Crystal & Symmetry & System & Theory & Result \\
\hline
TiCoAl & Cmcm, No. 63 & neutral Ti$_{\mathrm{Al}}$ defect, 36-atom cell, μ$_{i}$ = μ$_{i}$(pure element) & DFT-PBEsol & formation energy 0.85 eV \\
(10-10)-oriented ScCu$_{3}$Ga$_{2}$ surface & P6$_{3}$/mmc, No. 194 & d$_{slab}$ = 7.2 Å & DFT-r2SCAN & surface energy 1.53 J/m2 \\
HgIn$_{4}$P$_{4}$S & R3m, No. 160 & Ga$_{\mathrm{In}}$ defect (site 2 of 4), 1 out of 16 & DFT-HSE06 & calculated widest gap near the Fermi level 1.206 eV; calculated gap between filled and empty levels 1.206 eV \\
Cr23C6 & Fm-3m & Rh substituting for Cr (3-fold site), 1 in 23 & DFT-HSE06 & substitution energy -0.01 eV \\